First-principles data

Task: estimate the r2SCAN-D4//ωB97X-D3(BJ) result for the reactant complex of the gas-phase protolysis Al(CH3)2F + HF → Al(CH3)F2 + CH4 (singlet) (remark: not checked against measurements).
Answer: enthalpy minus the summed enthalpies of the isolated reactants, all at 298 K -53.9 kJ mol⁻¹

Task: estimate the PBE0-D3(BJ)//ωB97X-D3(BJ) result for the reactant complex of the gas-phase ligand exchange Ti(CH3)Cl3 + AlH(CH3)2 → TiH(CH3)Cl2 + Al(CH3)2Cl (singlet) (remark: not checked against measurements).
Answer: enthalpy minus the summed enthalpies of the isolated reactants, all at 298 K -57.9 kJ mol⁻¹

Task: estimate the ωB97M-V//ωB97X-D3(BJ) result for an intermediate of the gas-phase ligand exchange Ru(MeCp)2 + Al(CH3)3 → Ru(MeCp)(CH3) + Al(MeCp)(CH3)2 (singlet, with both the old and the new bonds) (remark: not checked against measurements).
Answer: enthalpy minus the summed enthalpies of the isolated reactants, all at 298 K 128.6 kJ mol⁻¹

Q: What does PBE0-D3(BJ)//ωB97X-D3(BJ) give for the reactant complex of the gas-phase protolysis Ni(EtCp)2 + HCOOH → Ni(EtCp)(HCOO) + EtCpH (triplet; EtCpH: 1-ethylcyclopentadiene) (remark: not checked against measurements)?
A: The enthalpy minus the summed enthalpies of the isolated reactants, all at 298 K is -26.2 kJ mol⁻¹.

Task: estimate the ωB97M-V//ωB97X-D3(BJ) result for the reactant-side complex (gas-phase protolysis, Mo(OH)₃F₃ + H₂O → Mo(OH)₄F₂ + HF) (multiplicity = 1) (remark: not checked against measurements).
Answer: enthalpy minus the summed enthalpies of the isolated reactants, all at 298 K -46.2 kJ mol⁻¹

Q: What does PBE0-D3(BJ)//ωB97X-D3(BJ) give for the reactant complex of the gas-phase protolysis NbI5 + HN(CH3)2 → Nb(N(CH3)2)I4 + HI (singlet) (remark: not checked against measurements)?
A: The enthalpy minus the summed enthalpies of the isolated reactants, all at 298 K is -98.4 kJ mol⁻¹.

Task: estimate the PW6B95-D3(BJ)//ωB97X-D3(BJ) result for the product complex of the gas-phase ligand exchange ScCp2Cl + GeH4 → ScHCp2 + GeH3Cl (multiplicity = 1) (remark: not checked against measurements).
Answer: enthalpy minus the summed enthalpies of the isolated reactants, all at 298 K 83.8 kJ mol⁻¹

Task: estimate the PW6B95-D3(BJ)//ωB97X-D3(BJ) result for the reactant-side complex (gas-phase protolysis, MoCl₄ + PH₃ → Mo(PH₂)Cl₃ + HCl) (in the S = 1 spin state) (remark: not checked against measurements).
Answer: enthalpy minus the summed enthalpies of the isolated reactants, all at 298 K -63.1 kJ mol⁻¹

Q: What does r2SCAN-D4//ωB97X-D3(BJ) give for the product complex of the gas-phase abstraction WBr5 + SiCl3 → WBr4 + SiBrCl3 (triplet) (remark: not checked against measurements; strong spin-orbit coupling is left out)?
A: The enthalpy minus the summed enthalpies of the isolated reactants, all at 298 K is -178.2 kJ mol⁻¹.

Q: What does r2SCAN-D4//ωB97X-D3(BJ) give for the reactant complex of the gas-phase ligand exchange TiHCl3 + AlH3 → TiH2Cl2 + AlH2Cl (singlet) (remark: not checked against measurements)?
A: The enthalpy minus the summed enthalpies of the isolated reactants, all at 298 K is -135.7 kJ mol⁻¹.

Q: What does PBE0-D3(BJ)//ωB97X-D3(BJ) give for the reactant complex of the gas-phase protolysis MoO2(acac)2 + (CH3)3CNH2 → MoO2((CH3)3CNH)(acac) + Hacac (singlet; Hacac: acetylacetone (enol), acac: acetylacetonate) (remark: not checked against measurements)?
A: The enthalpy minus the summed enthalpies of the isolated reactants, all at 298 K is -32.7 kJ mol⁻¹.

Task: estimate the PW6B95-D3(BJ)//ωB97X-D3(BJ) result for an intermediate of the gas-phase oxidative addition Rh(EtCp) + PH3 → RhH(EtCp)(PH2) (on the triplet surface, with both reactant-side and product-side bonds) (remark: not checked against measurements).
Answer: enthalpy minus the summed enthalpies of the isolated reactants, all at 298 K -113.4 kJ mol⁻¹

Q: What does ωB97M-V//ωB97X-D3(BJ) give for the reactant complex of the gas-phase protolysis Si(CH3)2(N(CH3)2)(OH) + H2O → Si(CH3)(N(CH3)2)(OH)2 + CH4 (multiplicity = 1) (remark: not checked against measurements)?
A: The enthalpy minus the summed enthalpies of the isolated reactants, all at 298 K is -31.9 kJ mol⁻¹.

Q: What does ωB97M-V//ωB97X-D3(BJ) give for the product complex of the gas-phase protolysis TaH2Cp2I + HI → TaHCp2I2 + H2 (singlet) (remark: not checked against measurements)?
A: The enthalpy minus the summed enthalpies of the isolated reactants, all at 298 K is -70.5 kJ mol⁻¹.

Task: estimate the ωB97M-V//ωB97X-D3(BJ) result for the reactant complex of the gas-phase ligand exchange Cu(iPr-amd) + Al(N(CH3)2)3 → Cu(N(CH3)2) + Al(N(CH3)2)2(iPr-amd) (singlet; iPr-amd: N,N'-diisopropylacetamidinate) (remark: not checked against measurements).
Answer: enthalpy minus the summed enthalpies of the isolated reactants, all at 298 K -152.2 kJ mol⁻¹

Task: estimate the PW6B95-D3(BJ)//ωB97X-D3(BJ) result for the reactant complex of the gas-phase ligand exchange WH(O)F3 + BH3 → WH2(O)F2 + BH2F (singlet) (remark: not checked against measurements).
Answer: enthalpy minus the summed enthalpies of the isolated reactants, all at 298 K -110.3 kJ mol⁻¹

Q: What does PW6B95-D3(BJ)//ωB97X-D3(BJ) give for the reactant-side complex (gas-phase protolysis, BBr₃ + (CH₃)₃CNH₂ → BBr₂NHC(CH₃)₃ + HBr) (multiplicity = 1) (remark: not checked against measurements)?
A: The enthalpy minus the summed enthalpies of the isolated reactants, all at 298 K is -114.6 kJ mol⁻¹.

Task: estimate the PW6B95-D3(BJ)//ωB97X-D3(BJ) result for the reactant complex of the gas-phase insertion BBr3 + SiHCl → BBr2SiHBrCl (singlet) (remark: not checked against measurements).
Answer: enthalpy minus the summed enthalpies of the isolated reactants, all at 298 K -91.7 kJ mol⁻¹

Q: What does ωB97M-V//ωB97X-D3(BJ) give for the reactant complex of the gas-phase oxidative addition Ru(Me-amd)2(CO) + CH4 → RuH(Me-amd)2(CH3)(CO) (singlet; Me-amd: N,N'-dimethylacetamidinate) (remark: not checked against measurements)?
A: The enthalpy minus the summed enthalpies of the isolated reactants, all at 298 K is -24.0 kJ mol⁻¹.

Task: estimate the PBE0-D3(BJ)//ωB97X-D3(BJ) result for the gas-phase adduct of Ru(CO)₄ with HBr preceding oxidative addition to form RuHBr(CO)₄ (multiplicity = 1) (remark: not checked against measurements).
Answer: enthalpy minus the summed enthalpies of the isolated reactants, all at 298 K -32.9 kJ mol⁻¹

Q: What does PBE0-D3(BJ)//ωB97X-D3(BJ) give for an intermediate of the gas-phase ligand exchange Pt(acac)2 + BCl3 → Pt(acac)Cl + BCl2OC(CH3)(CHC(CH3)(O)) (singlet, with both the old and the new bonds; acac: acetylacetonate) (remark: not checked against measurements)?
A: The enthalpy minus the summed enthalpies of the isolated reactants, all at 298 K is -30.8 kJ mol⁻¹.

Q: What does PW6B95-D3(BJ)//ωB97X-D3(BJ) give for an intermediate of the gas-phase silylation Pt(CH3)2(cod) + Si2Cl6 → Pt(SiCl3)(CH3)(cod) + SiCl3CH3 (singlet, whose only reacting bonds are the old Pt-C and the new Pt-Si; cod: 1,5-cyclooctadiene) (remark: not checked against measurements)?
A: The enthalpy minus the summed enthalpies of the isolated reactants, all at 298 K is -82.1 kJ mol⁻¹.

Task: estimate the PBE0-D3(BJ)//ωB97X-D3(BJ) result for the reactant-side complex (gas-phase protolysis, ZrCl₄ + PH₃ → Zr(PH₂)Cl₃ + HCl) (multiplicity = 1) (remark: not checked against measurements).
Answer: enthalpy minus the summed enthalpies of the isolated reactants, all at 298 K -44.0 kJ mol⁻¹

Task: estimate the ωB97M-V//ωB97X-D3(BJ) result for an intermediate of the gas-phase ligand exchange Ga(CH3)3 + Al(N(CH3)2)3 → Ga(N(CH3)2)(CH3)2 + Al(N(CH3)2)2(CH3) (on the singlet surface, new bonds made with the old ones still present) (remark: not checked against measurements).
Answer: enthalpy minus the summed enthalpies of the isolated reactants, all at 298 K -109.1 kJ mol⁻¹